Calculated properties

Calculations on monoclinic Ge2Sb2Te5 (Cm) with r²SCAN yield a shortest distance between two atoms of 2.736 Å. Calculations on HfZrSi2 (P21/c) with GGA-PBEsol yield a shortest distance between two atoms of 2.448 Å. With GGA-PBE, we obtain for monoclinic AuAl (P2_1/m) a shortest distance between two atoms of 2.624 Å. Calculations on monoclinic CrMnAlSb (P2_1) with GGA-PBE yield a shortest distance between two atoms of 2.512 Å. Calculations on Al2Ga2P2AsSb (Cm) with GGA-PBEsol yield a shortest distance between two atoms of 2.362 Å. With GGA-PBE, we obtain for YGaAlN3 (P21) a shortest distance between two atoms of 1.891 Å. Calculations on monoclinic Hg3Zn2SeTe4 (Cm) with GGA-PBE yield a shortest distance between two atoms of 2.587 Å. With GGA-PBEsol, we obtain for RhCoPt2 (C2/m) a shortest distance between two atoms of 2.653 Å. Calculations on monoclinic Co3Al4 (Cm) with GGA-PBEsol yield a shortest distance between two atoms of 2.371 Å. With GGA-PBEsol, we obtain for monoclinic Cu2InAlO4 (C2/m) a shortest distance between two atoms of 1.835 Å. Calculations on M'-YTaO4 with GGA-PBEsol yield a shortest distance between two atoms of 1.875 Å. Calculations on monoclinic PtNiGeSi (P2_1/m) with GGA-PBE yield a shortest distance between two atoms of 2.365 Å. Calculations on Hf4AgCu (C2/m) with GGA-PBEsol yield a shortest distance between two atoms of 2.851 Å. Calculations on monoclinic Cd3ZnS2Se2 (Cm) with GGA-PBE yield a shortest distance between two atoms of 2.439 Å. With GGA-PBE, we obtain for monoclinic MnFeB8 (P2/m) a shortest distance between two atoms of 1.706 Å. Calculations on Zn4S2SeTe (Cm) with GGA-PBE yield a shortest distance between two atoms of 2.356 Å. With GGA-PBE, we obtain for monoclinic PdNi3GeSi (P2_1/m) a shortest distance between two atoms of 2.318 Å. Calculations on m-HfO2 with GGA-PBEsol yield a shortest distance between two atoms of 2.041 Å. With GGA-PBEsol, we obtain for β-Ga2O3 (C2/m) a shortest distance between two atoms of 1.840 Å. With r²SCAN, we obtain for monoclinic MoAs2 (C2/m) a shortest distance between two atoms of 2.439 Å. Calculations on the (0 0 1) facet of rutile GeO2 (P4_2/mnm) (7.2 Å film) with GGA-PBEsol (remark: doubtful) yield a shortest distance between two atoms of 1.791 Å. Calculations on monoclinic Ru3Co4 (C2/m) with DFT-LDA yield a shortest distance between two atoms of 2.428 Å. With GGA-PBEsol, we obtain for monoclinic CoNi2 (C2/m) a shortest distance between two atoms of 2.407 Å. Calculations on GeSiO4 (C2) with r²SCAN yield a shortest distance between two atoms of 1.611 Å.